Computed values

Q: What does PBEsol on HSE06 geometries give for the complex formed by yttrium replacing zirconium and tantalum replacing zirconium in baddeleyite (zirconia) (charge -1, spin 1/2, about C1 symmetry, nucleus: Zr with 7 O at 2.07 to 2.26 Å, 3.46 Å from the atom with the most spin) (remark: hardly checked against measurements for such a metal; the isotropic part lacks core polarization)?
A: The ⁹¹Zr anisotropic hyperfine coupling constant b (A∥ = a + 2b) is -1.11 MHz.

Q: What does DD-PBE0 on HSE06 geometries give for the complex formed by tungsten replacing hafnium and lanthanum replacing zirconium in HZO (Pc) (polar orthorhombic phase, Hf and Zr in alternate (001) planes, charge -2, spin 3/2, about C1 symmetry, nucleus: Zr with 7 O at 2.05 to 2.25 Å, 3.38 Å from the atom with the most spin) (remark: hardly checked against measurements for such a metal; the isotropic part lacks core polarization)?
A: The ⁹¹Zr anisotropic hyperfine coupling constant b (A∥ = a + 2b) is 0.27 MHz.